DFT results

Q: What does transition-state theory on optB88-vdW//r2SCAN+rVV10 give for the reaction [C4H9S]* + MoCl5 → Cl* + [C4H9S]MoCl4* at a full inhibitor layer of butanethiol (bound by BuSH → C4H9S* + ½ H2; 5.9 per nm²), less one molecule per cell, on clean Mo(110) surface (surface cell area 1.54 nm², p = 10 Pa) (remark: not checked against measurements; from a constrained structure, not a true saddle; the top may be a constrained point on the way into the layer; with estimated vibrations)?
A: The log10 of the reaction probability per collision (400 °C) is 0.0.

Task: estimate the r2SCAN+rVV10 result for a free-standing (101) film of 5 cation layers cut from tetragonal (P42/nmc) ZrO2 (indexed on a 3.6 × 3.6 × 5.2 Å cell, with 4 HF taken up on each face per 45 Å² cell) (remark: not checked against measurements).
Answer: surface energy (mean of both faces, relative to the crystal and free HF at 0 K) -0.93 J/m2, energy relative to the bulk monoclinic (P21/c) phase and free HF at 0 K -204.2 meV per cation, energy of the crystal that it was cut from relative to the bulk monoclinic (P21/c) phase 60.9 meV per cation and energy change from the bare film (per HF taken up, negative if favorable) -1.699 eV

Q: What does r2SCAN + T-matrix and Boltzmann transport give for Ca on Ga's site in ZnInGaO4 (space group R3m) (ordered model, charge -1, no free-carrier scattering, 1e20 defects/cm³, averaged over directions) (remark: this method missed its lab check on dopants that give free carriers; the real, disordered material conducts heat much less well)?
A: The lattice thermal conductivity at 300 K (with only the defect's mass change) is 24.4 W/(m K).

Q: What does ωB97M(2) with measured sublimation enthalpies and rev-vdW-DF2's formation energy of the solid give for the reaction CoCp(CO)2(g) + 2/3 Si3H8(g) → CoSi2(s) + 5/2 C2H2(g) + 2 CO(g) + 8/3 H2(g) (remark: the same calculation in ωB97M-V missed its lab check)?
A: The reaction enthalpy at 298 K is 5.63 eV.

Q: What does r2SCAN+rVV10 give for the ligand transfer F* + Al(CH3)3 → CH3* + AlF(CH3)2, which hands CH3 to a top Ga atom (originally bonded to 5 F) on fivefold-coordinated site on GaF3(01-12) (surface area of 2.01 nm² per cell) (remark: not checked against measurements)?
A: The reaction energy (from the separated reactants to the separated products) is -0.55 eV, the reaction energy (from the separated reactants to the adsorbed products, before desorption) is -2.56 eV and the desorption energy of the gaseous product is 2.01 eV.

Task: estimate the LAK on r2SCAN geometries result for an O atom (neighbours Ga at 1.80 Å (which has 4 O), Zn at 1.92 Å (4 O), Zn at 1.97 Å (5 O); H at 2.25 Å; 2.24 Å from the defect) at an O vacancy holding two H (charge +1; as two H on metals; the missing O was bonded to 2 Ga and 2 Zn; nearest metals Ga at 2.2 Å, Zn at 2.4 Å, Ga at 2.4 Å, Zn at 2.6 Å and Ga at 3.6 Å) in amorphous ternary oxide containing gallium and zinc in a mole ratio of 2 to 1 (remark: a learned potential made the glass; this form is never the stable one in HSE06).
Answer: net s spin on the atom (in its PAW sphere) 0.005 electrons and net p spin on the atom (in its PAW sphere) 0.102 electrons

Q: What does optB88-vdW//rev-vdW-DF2 give for ring fragment cyclo[C(CH2CH3)(SiCl3)CHCHCHCH] adsorbed on the Si-terminated NiSi2(111) facet (remark: the same calculation in rev-vdW-DF2 missed its lab check on binding energies)?
A: The harmonic free energy of adsorption at 10 Pa (200 °C) is 0.44 eV, the harmonic free energy of adsorption at 10 Pa (300 °C) is 0.75 eV and the harmonic free energy of adsorption at 10 Pa (400 °C) is 1.05 eV.

Q: What does DFT (r2SCAN) give for a free-standing 1.79 nm thick (100) film of NiSi (space group Pnma) (28 atomic layers, both faces Si-terminated and cut 0.87 Å above the next Ni layer, 300 K, current along [010], by projection on atomic spheres)?
A: The share of the ballistic conductance (layer 1 from the top, Si) is 2.4 %, the share of the ballistic conductance (layer 2 from the top, Ni) is 8.7 %, the share of the ballistic conductance (layer 3 from the top, Ni) is 7.3 %, the share of the ballistic conductance (layer 4 from the top, Si) is 1.3 %, the share of the ballistic conductance (layer 5 from the top, Si) is 1.6 % and the share of the ballistic conductance (layer 6 from the top, Ni) is 4.9 %.

Q: What does a collision-limit estimate on ωB97M-V//PBE0-D3(BJ) give for the gas-phase reaction Mn(CF3)(CO)5 → Mn(CF3)(CO)4 + CO (remark: not checked against measurements)?
A: The log10 of an upper bound on the high-pressure rate constant in s⁻¹ (200 °C) is 2.3, the log10 of an upper bound on the high-pressure rate constant in s⁻¹ (300 °C) is 4.9 and the log10 of an upper bound on the high-pressure rate constant in s⁻¹ (400 °C) is 6.8.

Q: What does hybrid DFT (HSE06) give for an O–vacancy defect pair (O_C–V_Si) in 4H-silicon carbide (C_h–Si_k site pair, total magnetization 1 μ_B (q = +1) and 2 μ_B (q = 0)) (remark: may be a broken-symmetry spin state; such values missed their lab check)?
A: The relaxation energy (charge +1, from the geometry of charge 0) is 0.27 eV, the Huang Rhys factor (charge +1, from the geometry of charge 0) is 3.9, the effective phonon energy (charge +1, along the +1/0 configuration coordinate) is 56 meV, the relaxation energy (charge 0, from the geometry of charge +1) is 0.26 eV, the Huang Rhys factor (charge 0, from the geometry of charge +1) is 3.9 and the effective phonon energy (charge 0, along the +1/0 configuration coordinate) is 55 meV.

Q: What does r2SCAN on HSE06 geometries give for Mg on Al's site next to interstitial H in alpha-Al2O3 (space group R-3c) (charge +1, spin 1/2, about C1 symmetry, nucleus: O with 3 Al at 1.80 to 1.84 Å, 2.67 Å from the atom with the most spin) (remark: this charge is never the stable one)?
A: The quadrupole coupling eQVzz/h of ¹⁷O is 3.55 MHz and the net spin on the atom (in its Voronoi cell) is 0.045 electrons.

Q: What does rev-vdW-DF2 give for the bond-breaking step that turns adsorbed CH3NCH2 into adsorbed CH2NCH2 plus hydrogen adatom on Al/Co-terminated CoAl(110) (remark: not checked against measurements)?
A: The reaction energy (each species adsorbed separately) is -0.06 eV.

Q: What does ωB97M-V//ωB97X-D3(BJ) give for the gas-phase dissociation P(OMe)⁺ → P⁺ + OCH3 (remark: not checked against measurements)?
A: The dissociation energy at 0 K is 5.77 eV.

Q: What does B2GP-PLYP-D3(BJ)//ωB97X-D3(BJ) give for the process e⁻ + SiO(OH) → SiO + OH⁻ (dissociative attachment, gas phase) (remark: not checked against measurements)?
A: The thermochemical threshold energy at 0 K is 0.86 eV.

Task: estimate the r2SCAN+rVV10 result for wurtzite ZnO doped with 75% Mg on the cation sites (stress-free, Mg36Zn12O48 SQS supercell, one configuration) (remark: not checked against measurements).
Answer: electromechanical coupling kt² 23.7 %

Q: What does HSE06 + Boltzmann transport with a constant mean free path give for orthorhombic LuPdGa2 (space group Cmcm) (r²SCAN meta-GGA geometry, axes labelled b, c, a from longest to shortest) (remark: the same calculation in r2SCAN missed its lab check)?
A: The ordinary weak-field Hall coefficient at 295 K (negative if electron-like) (field along a) is 3.19 ×10⁻¹⁰ m³/C, the ordinary weak-field Hall coefficient at 295 K (negative if electron-like) (field along b) is 5.43 ×10⁻¹⁰ m³/C, the ordinary weak-field Hall coefficient at 295 K (negative if electron-like) (field along c) is 3.25 ×10⁻¹⁰ m³/C and the ordinary weak-field Hall coefficient at 295 K (negative if electron-like) (averaged over directions) is 3.96 ×10⁻¹⁰ m³/C.